Simulation summary

Task: estimate the RPBE+SOC result for a 2D sheet of Mo$_2$WS$_6$ (ε$_{biax}$ = +3.6% in plane).
Answer: E$_{vac}$ − E$_{CBM}$ 4.73 eV